crystal & space group & system & method & remark & result \\
\hline
CdMgZnSSe2 & Cc & uniaxially strained by +0.75% along [010] & DD-r2SCANH & - & calculated E_g 3.27 eV \\
LaLuNi6Cu4 & P6/mmm & - & PBEsol+DMFT & - & calculated E_g 0.00 eV \\
Ga2AlP2As & Imm2 & +1% biaxial strain in the (010) plane & r2SCAN meta-GGA & - & softest optical mode frequency at q = 0 (negative if unstable) 104.5 cm-1; Tr(κ_L)/3 at 300 K 39.73 W/m-K; lattice thermal conductivity (κ_xx + κ_yy + κ_zz)/3 at 300 K with one isotope per element 40.66 W/m-K \\
MgHf3C & Pm-3m & in the MgTi3C lattice & HISS+SOC & - & calculated E_g 0.00 eV \\
Zn4S2SeTe & R3m & - & PET-MAD-S 1.6 (machine-learned potential) & - & atomic volume 22.5 Å³ per atom \\
BeCu2GeSe4 & I-42m & - & r2SCAN+SOC & - & near-Fermi-level density of states (DOS, window half-width ≈ 0.2 eV) 0.039 states/eV per atom \\
chalcopyrite-type ZnGeP2 & - & [100], [001] shear strain component = +2.25% & DFT-LDA & - & strain energy per atom 2.111 meV atom⁻¹; shearing stress (τ) 1.551 GPa \\
Zn5STe4 & R3m & [11-20], [0001] shear strain component = +2.25% & DFT (PBEsol) & without LO-TO splitting & highest Γ-point phonon frequency 303 cm-1 \\